Calculated properties

| compound | case | theory | remark | result |
|---|---|---|---|---|
| single gas-phase pair of neutral Si and Sb atoms | lowest-energy state found, separate α and β spatial orbitals | scalar-relativistic MP2 | unlike r2SCAN's | excess of α over β electrons at an interatomic distance of 0.45 Å 1 |
| single gas-phase pair of neutral P and Sc atoms | lowest-energy state found, separate α and β spatial orbitals | scalar-relativistic CCSD(T) | less sure, as one determinant describes the pair poorly; unlike r2SCAN's | excess of α over β electrons at an interatomic distance of 1.3 Å 0.00 |
| single gas-phase pair of neutral Xe and Re atoms | lowest-energy state found, separate α and β spatial orbitals | scalar-relativistic Hartree-Fock | unlike r2SCAN's | excess of α over β electrons at an interatomic distance of 0.6 Å 3; excess of α over β electrons at an interatomic distance of 1.2 Å 1; excess of α over β electrons at an interatomic distance of 1.8 Å 5; excess of α over β electrons at an interatomic distance of 2 Å 5 |
| an isolated pair of neutral C and Cu atoms | lowest electronic state found, spin-unrestricted | scalar-relativistic r2SCAN | - | excess of α over β electrons at an interatomic distance of 1.5 Å 3 |
| single gas-phase pair of neutral K and Lu atoms | lowest-energy state found, separate α and β spatial orbitals | scalar-relativistic r2SCAN | - | excess of α over β electrons at an interatomic distance of 0.3 Å 2; excess of α over β electrons at an interatomic distance of 0.35 Å 2; excess of α over β electrons at an interatomic distance of 0.4 Å 2; excess of α over β electrons at an interatomic distance of 0.45 Å 0.00; excess of α over β electrons at an interatomic distance of 0.5 Å 0.00; excess of α over β electrons at an interatomic distance of 0.6 Å 0.00 |
| an isolated pair of neutral Xe atoms | lowest electronic state found, spin-unrestricted | scalar-relativistic r2SCAN | - | excess of α over β electrons at an interatomic distance of 2.6 Å 0.00; excess of α over β electrons at an interatomic distance of 2.8 Å 0.00; excess of α over β electrons at an interatomic distance of 3 Å 0.00; excess of α over β electrons at an interatomic distance of 3.25 Å 0.00; excess of α over β electrons at an interatomic distance of 3.5 Å 0.00; excess of α over β electrons at an interatomic distance of 3.75 Å 0.00 |
| single gas-phase pair of neutral B and Mn atoms | lowest-energy state found, separate α and β spatial orbitals | scalar-relativistic r2SCAN | - | excess of α over β electrons at an interatomic distance of 0.1 Å 0.00; excess of α over β electrons at an interatomic distance of 0.125 Å 0.00; excess of α over β electrons at an interatomic distance of 0.15 Å 0.00; excess of α over β electrons at an interatomic distance of 0.2 Å 0.00; excess of α over β electrons at an interatomic distance of 0.25 Å 0.00; excess of α over β electrons at an interatomic distance of 0.3 Å 0.00 |
| single gas-phase pair of neutral Be and N atoms | lowest-energy state found, separate α and β spatial orbitals | scalar-relativistic r2SCAN | - | excess of α over β electrons at an interatomic distance of 0.6 Å 1; excess of α over β electrons at an interatomic distance of 0.7 Å 1; excess of α over β electrons at an interatomic distance of 0.8 Å 1; excess of α over β electrons at an interatomic distance of 0.9 Å 1; excess of α over β electrons at an interatomic distance of 1 Å 1; excess of α over β electrons at an interatomic distance of 1.1 Å 1 |
| single gas-phase pair of neutral Y and Zr atoms | lowest-energy state found, separate α and β spatial orbitals | scalar-relativistic r2SCAN | - | excess of α over β electrons at an interatomic distance of 0.7 Å 1; excess of α over β electrons at an interatomic distance of 0.8 Å 1; excess of α over β electrons at an interatomic distance of 0.9 Å 1; excess of α over β electrons at an interatomic distance of 1 Å 3; excess of α over β electrons at an interatomic distance of 1.1 Å 1; excess of α over β electrons at an interatomic distance of 1.2 Å 3 |
| single gas-phase pair of neutral Na and As atoms | lowest-energy state found, separate α and β spatial orbitals | scalar-relativistic r2SCAN | - | excess of α over β electrons at an interatomic distance of 1.2 Å 0.00; excess of α over β electrons at an interatomic distance of 1.3 Å 0.00; excess of α over β electrons at an interatomic distance of 1.4 Å 0.00; excess of α over β electrons at an interatomic distance of 1.5 Å 0.00; excess of α over β electrons at an interatomic distance of 1.6 Å 2; excess of α over β electrons at an interatomic distance of 1.8 Å 2 |
| single gas-phase pair of neutral Li and Ti atoms | lowest-energy state found, separate α and β spatial orbitals | scalar-relativistic r2SCAN | - | excess of α over β electrons at an interatomic distance of 1.3 Å 3; excess of α over β electrons at an interatomic distance of 1.4 Å 3; excess of α over β electrons at an interatomic distance of 1.5 Å 3; excess of α over β electrons at an interatomic distance of 1.6 Å 3; excess of α over β electrons at an interatomic distance of 1.8 Å 3; excess of α over β electrons at an interatomic distance of 2 Å 3 |
| single gas-phase pair of neutral Kr and Ru atoms | lowest-energy state found, separate α and β spatial orbitals | scalar-relativistic MP2 | unlike r2SCAN's | excess of α over β electrons at an interatomic distance of 2.4 Å 2 |
| an isolated pair of neutral Si and Mn atoms | lowest electronic state found, spin-unrestricted | scalar-relativistic LDA | unlike r2SCAN's | excess of α over β electrons at an interatomic distance of 1 Å 1 |
| single gas-phase pair of neutral P and Cs atoms | lowest-energy state found, separate α and β spatial orbitals | scalar-relativistic LDA | unlike r2SCAN's | excess of α over β electrons at an interatomic distance of 0.25 Å 2; excess of α over β electrons at an interatomic distance of 1 Å 0.00; excess of α over β electrons at an interatomic distance of 2.4 Å 0.00 |
| single gas-phase pair of neutral K and Zr atoms | lowest-energy state found, separate α and β spatial orbitals | scalar-relativistic Hartree-Fock | unlike r2SCAN's | excess of α over β electrons at an interatomic distance of 0.25 Å 3; excess of α over β electrons at an interatomic distance of 0.4 Å 3; excess of α over β electrons at an interatomic distance of 0.45 Å 3; excess of α over β electrons at an interatomic distance of 0.5 Å 3; excess of α over β electrons at an interatomic distance of 0.7 Å 3 |
| single gas-phase pair of neutral Sr and Mo atoms | lowest-energy state found, separate α and β spatial orbitals | scalar-relativistic r2SCAN | spin-contaminated, so the true ground state's may differ | excess of α over β electrons at an interatomic distance of 0.3 Å 0.00; excess of α over β electrons at an interatomic distance of 1.4 Å 0.00; excess of α over β electrons at an interatomic distance of 1.5 Å 0.00; excess of α over β electrons at an interatomic distance of 1.6 Å 0.00; excess of α over β electrons at an interatomic distance of 1.8 Å 0.00; excess of α over β electrons at an interatomic distance of 2.2 Å 4 |